Simulation summary

BPt₂ [P6₃/mmc]
functional: optPBE-vdW
density of states within about 0.2 eV of the Fermi energy: 0.571 states/eV per atom

AgLaOSe [P4/nmm], (100)-oriented surface, 6.1 Å thick
functional: vdW-DF2
IP: 4.11 eV

dinickel germanide [P6₃/mmc], Sb incorporated on the Ge sublattice (SbGe), 1 in every 12 substituted
functional: rVV10
substitution energy: 0.78 eV

CoFe₄Si, thin (101)-oriented layer, slab thickness of about 11 Å, indexed in the ordered cell, Fe atoms nearest the surface replaced with Mn
functional: r2SCAN
E_vac − EF: 3.82 eV

Al₃As₂Sb [P6₃mc]
functional: r2SCAN+rVV10
remark: doubtful: it includes the strain energy of another functional's geometry
enthalpy of formation: -0.43 eV atom⁻¹

Ca2Ti2SnO8 [C2/m], (110) surface, 15.8 Å film
functional: HSE06
remark: doubtful: it includes the strain energy of another functional's geometry
surface energy γ: 0.87 J/m^2

F₇Na₂NiV [Imma], neutral vacant Na site (Va_{Na}) (site 1 of 2), periodic cell with 44 atoms
functional: PBEsol
remark: not the ground state
net spin magnetic moment per cell: 15 Bohr magnetons
maximum local spin moment: 1.665 Bohr magnetons

Hg6SSe5 [C2], I substituting for Se (site 2 of 3), 1 in 15
functional: PET-OMat-S+D3(BJ) (machine-learned potential)
substitution energy: -0.19 eV